Computed values

Q: What does r2SCAN, against HSE06's band edges give for an interstitial Mg atom (Mg_i) in scandium(III) oxide (Sc2O3) [R-3c]?
A: The deepest defect level measured from the nearest band edge is 1.10 eV.

Task: estimate the r2SCAN result for scandium magnesium cobalt boride (ScMgCo4B4) [P4/mmm].
Answer: V/N 9.9 Å3/atom

Q: What does r2SCAN give for Fe5Ni6Ga [Immm]?
A: The formation energy per atom is -0.14 eV atom⁻¹.

Q: What does HSE06 give for scandium aluminum oxide (Sc3AlO6) [Ia-3]?
A: The calculated direct band gap is 4.80 eV.